gaseous Sb(SH)2⁺ (singlet, cation of: bis(sulfanyl)antimony) was studied in ωB97X-D3(BJ), where its zero-point vibrational energy equals 0.543 eV, its harmonic wavenumber of the lowest-frequency vibration equals 137 cm-1 and its ω_max (harmonic) equals 2722 cm-1.
a parallel bilayer of HfS2 in AbC AbC stacking (sites lettered from the bottom, anions in capitals) was studied in rev-vdW-DF2 with spin-orbit coupling (remark: not checked against measurements), where its calculated band-gap energy equals 1.03 eV.
diffusion of the Ni self-interstitial along the coincidence interface of Si-terminated NiSi2(111) with Ta-terminated WC-type TaN(0001) (coincidence-site match of 7:12 surface cells, θ = 10.9°, TaN strain -1%, -1%) was studied in PBEsol (remark: the same calculation in r2SCAN missed its lab check; an idealized interface; a path might leave an antisite behind), where its energy barrier to migration along [-101] equals 1.46 eV, its energy barrier to migration along [1-21] equals 1.46 eV, its lowest-direction migration energy relative to bulk equals -0.13 eV and its migration barrier in the easiest direction minus the bulk's, plus the segregation energy equals -1.85 eV.
Within RPBE//r2SCAN+rVV10, a neutral As atom on Si's site in adatom-reconstructed clean Si(111)-2×2 (cell cross-section 1.54 nm² parallel to the surface) (remark: r2SCAN+rVV10 missed its lab check) is found to have a segregation energy from the sixth atomic layer to an adatom's place (negative if favourable) of -0.81 eV, a segregation energy from the sixth atomic layer to the top atomic layer (a site that bears an adatom) (negative if favourable) of -0.63 eV, a segregation energy from the sixth atomic layer to the top atomic layer (a threefold site) (negative if favourable) of -1.39 eV, an E_seg(6→2), negative = favourable of -0.30 eV and an energy change on moving the atom from the sixth layer to the third layer of -0.21 eV.
MoO2Cl2 adsorbed on a full inhibitor layer of butylphosphonic acid (bound by BuPO3H2 → PC4H10O3* + ½ H2; 5.9 per nm²), less one molecule per cell, on bare Mo(110) slab (cell footprint 1.54 nm²) was studied in r2SCAN+rVV10 (remark: not checked against measurements; the adsorbed precursor has a lower state, perhaps behind a barrier; the adsorbed precursor is ionized, so this holds only at about one per cell; the reference layer relaxed to a lower form), where its energy of molecular adsorption, with negative values meaning bound equals -1.17 eV.
Sn_4 on hydroxylated α-Al2O3(0001) (15.3 bridging OH nm⁻²) (not reacted with the substrate) was studied in r2SCAN+rVV10 (remark: this method missed its lab check; may include a change of the surface itself; the flat form isn't level), where its energy of the heaped or upright form less the flat-lying form equals -0.09 eV.
Within a collision-limit estimate on ωB97M(2)//PBE0-D3(BJ), the gas-phase reaction In(iPr-amd)3 → In(iPr-amd)2 + iPr-amd (iPr-amd: N,N'-diisopropylacetamidinato) (remark: not checked against measurements) is found to have an upper bound on log10(k∞/s⁻¹) at 200 °C of -16.9, an upper bound on log10(k∞/s⁻¹) at 300 °C of -10.1 and an upper bound on log10(k∞/s⁻¹) at 400 °C of -5.3.
Within rev-vdW-DF2, the elementary step Zn(C2H5)2* → Zn(C2H5)* + C2H5* on Ir(111) at an Zn precoverage of 15.5 nm⁻² (1.03 nm² of surface per periodic cell) is found to have a Zn–C distance in the transition state, breaking bond of 2.30 Å, an absolute value of the transition-state imaginary frequency, frozen slab of 46 cm-1, a net adsorbate charge at the transition state from Bader analysis of -0.17 e and a zero-point energy contribution to the forward activation barrier of -0.01 eV.
Within RPBE//rev-vdW-DF2, the reaction Ru(CH3)Cp(CO)2* + O* → Ru(CH2)Cp(CO)2* + OH* on Ru(0001) (remark: this method puts whole depositions too far uphill) is found to have a ΔEr (each adsorbed species calculated separately) of 0.06 eV.
Within r2SCAN+rVV10//rev-vdW-DF2, Ta(CH3)3Cl2(ad) + Al(N(CH3)2)3(ad) → Ta(CH3)3Cl(ad) + Al(N(CH3)2)3Cl(ad) on Al3Ta(110) (Al-terminated) (remark: this method puts whole depositions too far uphill; an adsorbed state has a lower form, perhaps behind a barrier) is found to have a ΔEr (each adsorbed species calculated separately) of -1.54 eV.
An O atom (bonded to 3 In; 3.14 Å from the defect) at an O vacancy (charge 0; the missing O was bonded to 2 In and 1 Zn; nearest metals In at 1.8 Å, Zn at 2.2 Å, In at 2.5 Å, Ga at 3.3 Å and In at 3.6 Å) in low-density amorphous InGaZnO4 (4.75 g/cm³) was studied in HSE06 on r2SCAN geometries (remark: such values missed their lab check; a learned potential made the glass; includes a lasting rearrangement of the glass), where its ¹⁷O quadrupolar coupling constant C_Q equals 5.88 MHz.
the short-circuited Pd/KNbO3/Pd heterostructure (tetragonal P4mm film, all layers (001)-oriented) (tFE = 16 cation layers, NbO2 bottom termination, KO top termination, fcc Pd strained to the FE lattice, sharp interfaces, single domain, P↑ (spontaneously flipped from P↓)) was studied in RPBE on r2SCAN+rVV10 geometries (remark: the same calculation in HSE06 missed its lab check; carriers spilled into the film in r2SCAN+rVV10, so barriers and fields reflect a pinned band edge, not the interface), where its n-type SBH (polarization away from the interface) equals -0.10 eV, its φBn at the interface where P points from the film into the electrode equals 0.35 eV, its hole SBH at the interface on the tail side of the polarization vector equals 1.75 eV and its p-type Schottky barrier with polarisation pointing towards the interface equals 1.30 eV.
A Zn atom (neighbours O at 1.87, 1.91 and 1.97 Å; nearest metal Ga at 2.88 Å; 2.3 Å from the defect) at an O vacancy (charge +2; the missing O was bonded to 1 Ga and 3 Zn; nearest metals Zn at 2.1 Å, Zn at 2.2 Å, Zn at 2.3 Å, Ga at 2.4 Å and Zn at 3.5 Å) in amorphous gallium zinc oxide with an atomic Ga:Zn ratio of 1:5 was studied in LAK on r2SCAN geometries (remark: such values missed their lab check; a learned potential made the glass; includes a lasting rearrangement of the glass), where its C_Q(⁶⁷Zn) equals 52.2 MHz and its EFG asymmetry parameter η equals 0.25.
Within r2SCAN+rVV10//rev-vdW-DF2, BO* dissociation to B* and O* on the Co/Si-terminated CoSi(100) surface (remark: not checked against measurements; the slab's lower magnetic state isn't used) is found to have a ΔEr (each adsorbed species calculated separately) of 1.39 eV.
Within LAK + Boltzmann transport with a constant mean free path, monoclinic Ca4Pd4Si3 (C2/c) (r2SCAN-relaxed structure, b < c < a) (remark: not checked against measurements) is found to have a three-axis average of the transverse orbital MR at a field-mean free path product of 100 T nm of 5.0 %, a three-axis average of the transverse orbital MR at a field-mean free path product of 1000 T nm of 110 %, an orbital LMR at B × MFP = 100 T nm (mean of three axes) of 2.9 % and an orbital LMR at B × MFP = 1000 T nm (mean of three axes) of 50 %.
Within ωB97M-V//ωB97X-D3(BJ), the gas-phase dissociative electron attachment e⁻ + BHEt → BH + C2H5⁻ (remark: not checked against measurements) is found to have a reaction threshold energy from thermochemistry at 0 K of 3.64 eV.
Within ωB97M-V//ωB97X-D3(BJ), the gas-phase dissociation InH3⁻ → InH2 + H⁻ (remark: not checked against measurements) is found to have an E_diss at 0 K of 2.81 eV.
Within r2SCAN+rVV10, the reaction Ru(EtCp)2 → C14H17Ru* + H* (by C-H scission, on the surface's metal atoms; Ru(EtCp)2 = bis(ethylcyclopentadienyl)ruthenium) at a full inhibitor layer of butylphosphonic acid (bound by BuPO3H2 → PC4H10O3* + ½ H2; 5.6 per nm²) on clean (100)-oriented TiN surface (cell footprint 1.78 nm²) (remark: not checked against measurements; a surface atom is drawn up, over an unknown barrier; from a constrained structure, not a true saddle; its electronic state is in doubt) is found to have an apparent barrier (transition state vs. separated reactants) of 9.42 eV, an activation barrier from the adsorbed state of 9.88 eV and a shift of the transition-state energy by the inhibitor, inhibited less uninhibited surface, each at its best site of 9.10 eV.
CH3NCH2 adsorbed on Si-terminated tetragonal MoSi2(112) was studied in optB88-vdW//rev-vdW-DF2 (remark: the same calculation in rev-vdW-DF2 missed its lab check on binding energies), where its free energy of adsorption with harmonic vibrational contributions at 200 °C and 10 Pa equals -0.29 eV, its free energy of adsorption with harmonic vibrational contributions at 300 °C and 10 Pa equals -0.02 eV and its free energy of adsorption with harmonic vibrational contributions at 400 °C and 10 Pa equals 0.25 eV.
Within PBE0-D3(BJ), the gas-phase reaction SnH3(OiPr) → SnH2(OiPr) + H is found to have a Sn-H bond distance to the departing ligand in the reactant complex of 1.712 Å, a sum of Wiberg-Mayer bond orders to the leaving ligand of 0.92, a relaxed bond stiffness (inverse compliance) of the bond being cleaved of 217 N/m, a q_Bader(leaving ligand) in the reactant of -0.35 e and a vertical bond dissociation energy, electronic energy only of 317 kJ/mol.
Within ωB97M-V//ωB97X-D3(BJ), gaseous YF2 (name: yttrium difluoride) is found to have a contribution of yttrium 5s atomic orbitals to the molecular orbital that loses an electron on vertical ionization of 71 %, a contribution of yttrium 4d atomic orbitals to the molecular orbital that loses an electron on vertical ionization of 13 %, a hole-orbital weight outside the occupied free-atom shells (vertical ionization) of 15 % and a r_rms of the orbital vacated on vertical ionisation of 2.0 Å.
ClF3 on the bare (110) surface of rutile TiO2 (molecularly adsorbed at 0.87 per nm²) was studied in r2SCAN+rVV10 (remark: at best metastable, as a reacted form is lower in r2SCAN+rVV10), where its Q_Bader(adsorbate), net equals -0.08 e and its adsorption-induced vacuum level shift equals -0.17 eV.
Within LAK on r2SCAN geometries, monoclinic β-Ga2O3 (C2/m) with 1.67% of the Ga atoms replaced by Si (6.3×10²⁰ cm⁻³) (dopants: neutral and periodic, site neighbors: 4 O, lattice: undoped r2SCAN, SOC: off) (remark: not checked against measurements) is found to have a folding-corrected band slope dE/dk at the Fermi surface relative to the undoped band's of 0.99, an unfolded spectral weight at the Fermi level of 99 %, a Si-projected weight of the band at EF of 0.3 % and a projection of the pristine host band onto the atom the dopant replaces, at the Fermi surface of 0.8 %.
the TS2 structure for aqueous-phase Ti–O scission of Ti(OH)3-OTi(OH)3 (a molecular model of TiO2) by the HF2⁻ anion (3 further explicit waters, etchant at 1 mol/L, a path on which the metal first binds the new group; at this point: Ti-F forms) was studied in B3LYP-D4/C-PCM, where its Ti–O_LG distance (LG: leaving group) equals 1.869 Å, its modulus of the imaginary frequency ωi equals 107 cm-1, its length of the forming Ti–F bond equals 2.783 Å and its angle of the bond being formed to the leaving-group bond equals 78 degrees.
Within ωB97M-V//ωB97X-D3(BJ), the dissociation of gaseous AsH(CF3)⁻ into AsH⁻ and CF3 (remark: not checked against measurements) is found to have an E_diss at 0 K of 3.46 eV.
the gas-phase reaction SiH3OH → SiH2O + H2 was studied in PBE0-D3(BJ) (remark: the same calculation in ωB97M-V missed its lab check on main-group barriers), where its activation enthalpy at 298 K (one step) equals 264.8 kJ/mol and its ΔS‡ at 298 K and 1 bar for one step equals -8 J/(mol K).
Within r2SCAN+rVV10, Ag on B's site in free-standing monolayer h-BN (remark: depends on the cell's size; a lower bound, as the guest's own compounds aren't counted; not checked against measurements) is found to have an E_f (q = 0, B-rich, μ_Ag = μ(fcc Ag)) of 9.39 eV and an E_f (q = 0, N-rich, μ_Ag = μ(fcc Ag)) of 6.70 eV.
Within r2SCAN+rVV10, isolated Nb atom on defective free-standing ML 1T-HfSe2 (one V_Se, upper Se sublayer) (adsorption site on approach from below) is found to have a QB(Nb) of 0.59 e, a minimum Nb–Se distance of 2.48 Å and a minimum Nb–Hf distance of 2.95 Å.
Within HSE06 on r2SCAN geometries, a Ga atom (bonded to 4 O at 1.84 to 1.90 Å) (the higher in coupling of 2 such) in amorphous In-Ga-Zn-O (In:Ga:Zn = 4:2:3) (pristine, quenched model 1) (remark: such values missed their lab check; a learned potential made the glass) is found to have a ⁷¹Ga C_Q of -13.6 MHz.
Within r2SCAN+rVV10, the P21/c monoclinic phase of Hf0.5Zr0.5O2 with Y dopants on 6.25% of cation sites and Ta co-dopants on 6.25% (+2% biaxial strain relative to the polar phase's (001) plane, lowest-energy orientation for this phase, one Hf14Zr14Y2Ta2O64 SQS cell) is found to have a cell volume divided by the number of cation sites of 35.02 Å3 and a mean in-plane stress (tensile positive) of 0.0 GPa.
A C atom (bonded to 2 F and 2 C; one of 4 alike) of intact adsorbed octafluorocyclobutane on clean monoclinic HfO2(-111) surface (coverage = 0.76/nm2) was studied in PBEsol ΔSCF on r2SCAN+rVV10 geometries (remark: not checked against measurements), where its core-level C 1s binding-energy shift (relative to C bonded to 2 F and 2 C in gaseous C4F8) equals -0.39 eV.
Within PBEsol ΔSCF on r2SCAN+rVV10 geometries, a surface Y atom (bonded to 5 O; 1.1 Å below the surface's top heavy atom; one of 3 alike) of surface-fluorinated bixbyite Y2O3(111) (3.1 F_br/nm²) (remark: its lab check passed, but had no case like this; less sure for a transition metal in a compound) is found to have an Y 3d5/2 relative binding energy (substrate line set to zero) of 0.06 eV.